Simulation summary

## Ir2 Pt1 Sc3 (space group P4/mmm)
DFT (r2SCAN) results
interband ε2 (3 eV): 6.7
interband ε2 (5 eV): 17

## Fr2 I2 K2 O1 (space group I4/mmm)
r2SCAN+rVV10 results
mean Bader charge (Fr): 0.77 e
mean Bader charge (K): 0.80 e
mean Bader charge (O): -1.50 e
mean Bader charge (I): -0.81 e

## Ge1 Pt1 Y1 (space group Pnma)
DFT (r2SCAN) results
nearest neighbours (Pt–Ge): 2.54 Å
nearest neighbours (Y–Pt): 3.01 Å

## modified-fluorite ruthenia
DFT (r2SCAN) results
unscreened plasma energy of free electrons: 2.62 eV
lowest plasmon: 10.99 eV
plasmonic quality −ε1/ε2 at 633 nm: 0.67
sunlight absorbed by an opaque piece: 49 %
daylight through a 10 nm film: 58 %
mean interband ε2 from 800 to 2500 nm: 35
measured: RuO2 (P42/mnm): plasma energy 5.22 eV (Drude term of Drude-Lorentz fit, bulk)

## Bi1 Mn1 O6 Ru1 (space group P4$_2$nm)
r2SCAN+U results
resistivity times mean free path along worst axis: 195 ×10⁻¹⁶ Ω m²
spin polarisation of current: -5 %

## YMgGaGe2 (space group P3m1)
DFT (r2SCAN) results
volume: 21.7 Å³ per atom

## La2 O6 Pt1 Zn1 (space group R$\bar{3}$)
r2SCAN shifted to the HSE06 gap results
onset of direct absorption at 1 per μm: 3.93 eV
calculated onset above band gap: 0.47 eV
onset of direct absorption at 10 per μm: 4.18 eV
direct absorption at 589 nm: 0.00 per μm
efficiency of an ideal solar cell 0.5 μm thick by direct absorption: 0.2 %

## palladium monoselenide (PdSe) (space group P6$_3$/mmc)
DFT (r2SCAN) results
width of hyperbolic range: 0.00 eV
mean interband ε2 from 800 to 2500 nm: 47

## B2 Bi1 F1 O4 (space group P3$_2$)
DFT (r2SCAN) results
nearest neighbours (B–F): 1.44 Å
nearest neighbours (B–O): 1.45 Å
nearest neighbours (Bi–O): 2.19 Å

## NaTl3W2O8 (space group P-3m1)
DFT (r2SCAN) results
energy above hull: 1 meV/atom
cohesive energy: 5.19 eV/atom
density: 7.48 g/cm³
formation energy with spin-orbit coupling: -1.858 eV/atom

## In1 Ir1 O6 Sc1 (space group P$\bar{3}$1c)
DFT (r2SCAN) results
electrons per atom (filled shells, Sc 3d): 1.2
band centre from the valence band top (filled shells, Sc 3d): -3.43 eV
electrons per atom (filled shells, In 5s): 0.5
band centre from the valence band top (filled shells, In 5s): -5.79 eV
electrons per atom (filled shells, In 5p): 0.7
band centre from the valence band top (filled shells, In 5p): -4.31 eV

## Ag1 Cu1 F6 Ge1 (space group P$\bar{3}$1c)
DFT (r2SCAN) results
states at the Fermi level: 0.098 per eV per atom

## Bi1 Pd6 Sc12 (space group Im$\bar{3}$)
DFT (r2SCAN) results
interband ε2 (3 eV): 9.0
interband ε2 (5 eV): 9.0

## Cu3 La1 P2 (space group C2/m)
DFT (r2SCAN) results
resistivity times mean free path along worst axis: 132 ×10⁻¹⁶ Ω m²

## Ga1 Nb1 O6 V1 (space group P4$_2$nm)
r2SCAN+U results
mean spins with what they induce (V): 1 μB

## Ag1 Al1 Ga2 (space group P3m1)
DFT (r2SCAN) results
states at the Fermi level: 0.37 per eV per atom